Simulation summary

trigonal RuCo (space group P3m1) (+0.8% uniaxial strain along [0001]) was studied in MACE-MPA-0 (machine-learned potential), where its strain-induced change in total energy equals 0.946 meV/atom and its σ (uniaxial, tension positive) equals 3.010 GPa. Within PET-MAD-S 1.6 (machine-learned potential), a sheet of In2SeS (+2.4% biaxial strain in its plane) is found to have a strain-induced change in total energy of 8.803 meV/atom and a mean in-plane stress (σxx + σyy)/2 (negative in compression) of 1.630 N/m.